1. MnFe5CoNi (Immm), neutral hydrogen at an interstitial site, 32-atom cell, from the pure elements: optPBE-vdW (remark: doubtful: it includes the strain energy of another functional's geometry) energy of formation 0.33 eV
2. FeIn2S4 (I-42m), (101) surface, 9.9 Å film: DFT (LDA) (remark: doubtful: it includes the strain energy of another functional's geometry) γ_surf 0.68 J/m^2
3. TiFePt2 (P4/mmm), ruthenium-on-iron substitution, 1 in 8: DFT (LDA) D(E) averaged from about 0.4 eV below to about 0.4 eV above EF 0.688 states/eV per atom, spin polarisation near the Fermi level -57.90 %, total spin moment per cell 14.73 μB, largest on-site spin moment 2.295 μB
4. EuZnAl3 (F222): PET-OMat-S (machine-learned potential) bulk modulus B 59 GPa
5. Pd2GeO6 (C2/m), free-standing 2D crystal, 1 layer: HSEsol ionization energy 9.46 eV
6. HfPd2Cu (I4/mmm), (100) surface, 9.8 Å film: r²SCAN+SOC (remark: doubtful: it includes the strain energy of another functional's geometry) γ_surf 2.14 J/m^2
7. CaNiAgGe (P4/nmm), silicon-on-germanium substitution, 1 in 8: PET-MAD-S 1.6 (machine-learned potential) substitutional energy -0.12 eV
8. Ti6Ru5Ir (Immm), (001) face, 19.4 Å film: optB88-vdW WF 4.16 eV
9. InAl3P3As (Pmm2), carbon-on-phosphorus substitution (site 3 of 3), 1 in 12: DFT-PBEsol calculated maximum gap around the Fermi energy 1.090 eV, calculated gap between the highest occupied and lowest unoccupied levels 0.000 eV
10. VPd3 (Pm-3m), (111) surface, 11.1 Å film: DFT-r2SCAN γ_surf 1.60 J/m^2
11. BaSiP2O8 (C2/m), bromine-on-oxygen substitution (4-fold site), 1 in 24: r²SCAN+rVV10 total spin moment per cell 1 μB, largest on-site spin moment 0.202 μB
12. Ga6Al2P5Sb3 (R3m), neutral gallium antisite on the aluminum site (site 2 of 2), 48-atom cell, from the pure elements: DFT-HSE06 (remark: doubtful: it includes the strain energy of another functional's geometry) energy of formation 0.13 eV
13. CuAlF6 (R-3): SevenNet-l3i5 (machine-learned potential) bulk modulus B 39 GPa
14. BaYAgS2Se (Cmcm), antimony-on-selenium substitution, 1 in 6: DFT-HSE06 calculated maximum gap around the Fermi energy 1.362 eV, calculated gap between the highest occupied and lowest unoccupied levels 0.000 eV, total spin moment per cell 1 μB, largest on-site spin moment 0.264 μB
15. HgZn2Te3 (Pm): r²SCAN+rVV10 calculated maximum gap around the Fermi energy 0.847 eV, calculated gap between the highest occupied and lowest unoccupied levels 0.847 eV
16. MnAu5Cu (P4/mmm): MS0 D(E) averaged from about 0.4 eV below to about 0.4 eV above EF 0.245 states/eV per atom, spin polarisation near the Fermi level -3.95 %, largest on-site spin moment 4.329 μB